Calculations on Ta_Al (site 2 of 2) in D022 Al3V (1/27 substitution) with LAK yield a density of states within about 0.4 eV of the Fermi level of 0.312 states/eV per atom.
Calculations on SnPtRuSc (space group I-4m2, no. 119) with r2SCAN yield a formation energy of -0.77 eV per atom.
Calculations on Pt4WMo (space group Pmmn, no. 59) with HSE06 yield a calculated band gap of 0.00 eV.
With PBEsol, we obtain for Rh substituting for Ru in Ba3Ru2ZnO9 (space group P-3m1) (1 in 4) a density of states within about 0.4 eV of the Fermi level of 0.610 states/eV per atom.
Calculations on a nanosheet of AsP (space group P2/m, no. 10) (layer count 1) with r2SCAN+D3(BJ) yield an ionization potential of 6.02 eV.
Calculations on UOSe (space group P4/nmm, no. 129) with HSE06 yield a largest spin moment on one atom of 1.714 μB. As measured, it has an ordered moment of 2.2 μB (tetragonal, for U, neutron diffraction).
Calculations on Sn_In in InTi2N (space group P63/mmc, no. 194) (1/8 substitution) with optB88-vdW yield a density of states within about 0.4 eV of the Fermi level of 0.555 states/eV per atom.
With LDA, we obtain for the (110) surface of AgCuIn2Bi2 (space group F222) (4.8 Å film) (remark: doubtful) a work function of 4.34 eV.
With HSE06, we obtain for Pt2FeTa(100) (space group I4/mmm, no. 139) (3.8 Å thick film) a net magnetic moment of 0.65 μB per atom.
With r2SCAN, we obtain for I_Te in GaCuBe2Te4 (space group I-42m, no. 121) (1/16 substitution) a substitution energy of 1.34 eV.
With optB86b-vdW, we obtain for wurtzite InAs (space group P63mc) a calculated gap between filled and empty levels of 0.000 eV.
With r2SCAN50, we obtain for ScYAs2O8 (space group I-4m2, no. 119) a calculated widest gap near the Fermi level of 9.731 eV and a calculated gap between filled and empty levels of 9.731 eV.